- CaCl6Mn, neutral V_Ca in a sheet, 32-atom supercell: HSE06 (remark: doubtful) theoretical maximum gap around the Fermi energy 1.190 eV
- Pd3Se2 (space group Cmcm): SOGGA (remark: doubtful: it includes the strain energy of another functional's geometry) formation energy from the elements -0.25 eV/atom
- hexagonal HgLaPd (space group P-62m, No. 189), (10-10) surface plane, film thickness 6.7 Å: PET-OMAD-S (machine-learned potential) surface energy σ 1.05 J/m²
- LaCu2P2 (space group I4/mmm), (100) surface, 11.6 Å film: r²SCAN density of states within about 0.2 eV of the Fermi energy 0.262 states/eV per atom
- NiSTe, neutral V_Ni in a sheet, relative to the pure elements, supercell of 36 atoms: PET-OMat-S (machine-learned potential) E_form 1.03 eV
- Zr4MoIn3 (space group P4/mmm), neutral Zr vacancy (12-fold site), 32-atom cell, from the pure elements: PBEsol E_form 1.16 eV
- hexagonal AsCoNi (space group P-62m, No. 189), (10-10) surface plane, film thickness 10.4 Å: r²SCAN E_vac − E_F 4.81 eV
- ZrPdSi (space group P-62m), (10-10) surface, 22.8 Å film: HSE06 density of states within about 0.2 eV of the Fermi energy 0.315 states/eV per atom
- Nb3MoCu2Al6 (space group P3m1): PET-OMat-S (machine-learned potential) formation energy from the elements -0.33 eV/atom
- La2GaAl7 (space group P4mm), neutral Ga interstitial, 30-atom cell: optB86b-vdW density of states within about 0.4 eV of the Fermi energy 0.497 states/eV per atom
- Ca2Ru3CoB4 (space group P-4m2), Pd substituting for Ru (site 3 of 3), 1 in 12: r²SCAN substitution energy E_sub -0.23 eV
- Sc2MnPt9 (space group P4/mmm), neutral N interstitial, 24-atom cell: EV93 density of states within about 0.4 eV of the Fermi energy 0.611 states/eV per atom, spin polarisation in the vicinity of the Fermi level 14.83 %, total magnetic moment per cell 8.99 Bohr magnetons, maximum spin magnetic moment on a single atom 3.859 Bohr magnetons
- gamma-CuTi-type AgTi, (101) surface plane, film thickness 5.4 Å: HISS (remark: doubtful: it includes the strain energy of another functional's geometry) surface energy σ 1.82 J/m²
- tetragonal Au6CuIn2 (space group P42/mnm, No. 136), (100) surface plane, film thickness 8.8 Å: HSE06 density of states within about 0.2 eV of the Fermi energy 0.295 states/eV per atom
- Ta2W2MoS10, sheet: HISS ionization energy 6.35 eV
- tetragonal Pt2Si4TiW (space group P4/mmm, No. 123), Ta_Ti, 1-in-4 replacement: HSE06 density of states within about 0.4 eV of the Fermi energy 0.340 states/eV per atom
- rhombohedral Ba2CoLa2O12Te2 (space group R-3, No. 148): PBEsol+DMFT maximum dynamically screened moment of a d shell in the paramagnetic state 2.857 Bohr magnetons, largest instantaneous d-shell magnetic moment 2.886 Bohr magnetons
- trigonal Ge2SiSn (space group P-3m1, No. 164), (10-10) surface plane, H-passivated thin film, t = 7.1 Å: r²SCAN theoretical minimum direct energy gap 0.878 eV
- monoclinic In2Se6Ti3 (space group C2/m, No. 12), (010) surface plane, film thickness 5.3 Å: GAM density of states within about 0.2 eV of the Fermi energy 0.602 states/eV per atom
- hexagonal AlLa3MnS7 (space group P63, No. 173), Zn_Mn, 1-in-4 replacement: PBEsol (remark: not the ground state) lattice parameter a 10.10 Å, c 5.967 Å, mean dopant–neighbour distance over the 6 closest atoms 2.560 Å, volume change per atom -0.163 %
- Co2AlSi2 (space group P-3m1): mTASK density of states within about 0.4 eV of the Fermi energy 0.290 states/eV per atom
- orthorhombic Al4AsP3 (space group Pmm2, No. 25), neutral V_Al (next to 4 P), 32-atom supercell: PBEsol+SOC (remark: doubtful: the moment doesn't fit the electron count, so bands are partly filled on this k-mesh) total magnetic moment per cell 1.889 Bohr magnetons, maximum spin magnetic moment on a single atom 0.183 Bohr magnetons, maximum absolute m_orb over all atomic sites 0.001 Bohr magnetons
- Al3NiSc3Si2, (10-10)-oriented slab, slab thickness of about 11 Å, indexed in the ordered cell, Sc atoms nearest the surface replaced with Mg: mBEEF E_vac − E_F 4.02 eV
- wurtzite SeZn (space group P63mc, No. 186), Zr_Zn, 1-in-24 replacement: r²SCAN (remark: doubtful: the moment doesn't fit the electron count, so bands are partly filled on this k-mesh) theoretical maximum gap around the Fermi energy 1.968 eV, theoretical highest occupied to lowest unoccupied eigenvalue gap 0.000 eV [experimental value: undoped SeZn (wurtzite, P63mc): band gap = 2.8 eV]